DFT results

UBN [Cmcm, No. 63] was studied in optPBE-vdW, where its N(E) within ~0.2 eV of E_F equals 1.282 states/eV per atom. the Ti₄InSbN₂(11-20) surface [P-6m2, No. 187] (7.9 Å thick film) was studied in hybrid DFT (HSE06), where its N(E) within ~0.2 eV of E_F equals 0.403 states/eV per atom. The (11-20) surface of BaSbAs [P3m1] (12.0 Å film) was studied in r²SCAN+SOC, where its N(E) within ~0.2 eV of E_F equals 0.308 states/eV per atom. Within hybrid DFT (HSE06), Pt₂Au [I4/mmm, No. 139] is found to have a N(E) within ~0.2 eV of E_F of 0.874 states/eV per atom and an avg. Fermi velocity v_F of 4.806 10⁵ m/s. Within DFT-PBEsol, the NbRhSb(110) surface [F-43m, No. 216] (4.3 Å thick film) is found to have a N(E) within ~0.2 eV of E_F of 0.754 states/eV per atom, a spin polarization near the Fermi level of 23.30 % and a largest on-site spin moment of 0.411 Bohr magnetons. The (10-10) surface of TiPdIn [P63/mmc] (16.0 Å film) was studied in DFT-PBEsol, where its N(E) within ~0.2 eV of E_F equals 0.935 states/eV per atom. the HfPd₂Ag(110) surface [P4/mmm, No. 123] (4.8 Å thick film) was studied in hybrid DFT (HSE06), where its N(E) within ~0.2 eV of E_F equals 0.343 states/eV per atom. Within DFT-PBEsol, the Ta₅Mn₄Rh(110) surface [P4/mmm, No. 123] (8.5 Å thick film) is found to have a N(E) within ~0.2 eV of E_F of 0.908 states/eV per atom. Within r²SCAN+SOC, the (100) surface of MgLaAgSi2 [I-4m2] (4.2 Å film) is found to have a N(E) within ~0.2 eV of E_F of 0.412 states/eV per atom. the HfTa₄Si₃(101) surface [I4/mcm, No. 140] (4.5 Å thick film) was studied in HISS, where its N(E) within ~0.2 eV of E_F equals 0.357 states/eV per atom. the LaAu₄(001) surface [I4/mmm, No. 139] (7.2 Å thick film) was studied in DFT-PBEsol, where its N(E) within ~0.2 eV of E_F equals 0.434 states/eV per atom. TaW₄ [I4/m, No. 87] was studied in r²SCAN+SOC, where its N(E) within ~0.2 eV of E_F equals 0.343 states/eV per atom. Within optB88-vdW, an isolated sheet of MgSc₂Br₆ [C2/m, No. 12] (2 monolayers) is found to have a N(E) within ~0.2 eV of E_F of 0.658 states/eV per atom. Pd₄NiAl₅ [P4/mmm, No. 123] was studied in hybrid DFT (HSE06), where its N(E) within ~0.2 eV of E_F equals 0.252 states/eV per atom. Zr2Ta2Rh [I4/mmm] was studied in DFT-PBEsol, where its N(E) within ~0.2 eV of E_F equals 0.971 states/eV per atom, its G_Hill equals 56.19 GPa, its Hill-averaged Young's modulus equals 151.6 GPa, its elastic constant C11 equals 229.5 GPa, its elastic constant C12 equals 134.8 GPa and its elastic constant C13 equals 134.2 GPa. Within r²SCAN+SOC, the Mg₅PdCu₄(110) surface [P4/mmm, No. 123] (8.8 Å thick film) is found to have a N(E) within ~0.2 eV of E_F of 0.369 states/eV per atom. Within DFT-PBEsol, the YSc₂PtGa₃Ge₂(010) surface [Amm2, No. 38] (17.8 Å thick film) is found to have a N(E) within ~0.2 eV of E_F of 0.347 states/eV per atom. TiTa [P4/nmm, No. 129] was studied in OFR2, where its N(E) within ~0.2 eV of E_F equals 1.816 states/eV per atom and its avg. Fermi velocity v_F equals 3.270 10⁵ m/s. Within rMS-RPBEl, a (110) surface slab of Zr₂NbAg (thickness ~7 Å, Li replacing the outermost Ag atoms) is found to have a N(E) within ~0.2 eV of E_F of 1.348 states/eV per atom. Within hybrid DFT (HSE06), the YRh₄Ga₂Al(10-10) surface [R-3m, No. 166] (3.7 Å thick film) is found to have a N(E) within ~0.2 eV of E_F of 0.341 states/eV per atom. Within DFT (r2SCAN), the LaRhSn₃(100) surface [I4mm, No. 107] (4.7 Å thick film) (remark: doubtful) is found to have a N(E) within ~0.2 eV of E_F of 0.766 states/eV per atom. The (11-20) surface of kotulskite (PdTe) [P63/mmc] (10.4 Å film) was studied in HSE12s, where its N(E) within ~0.2 eV of E_F equals 0.441 states/eV per atom. the Cs₄CaF₅(001) surface [I4/m, No. 87] (4.5 Å thick film) was studied in GAM (remark: doubtful), where its N(E) within ~0.2 eV of E_F equals 0.252 states/eV per atom. the TiRu₅Si₄(110) surface [P4/mmm, No. 123] (6.2 Å thick film) was studied in DFT (r2SCAN), where its N(E) within ~0.2 eV of E_F equals 0.558 states/eV per atom.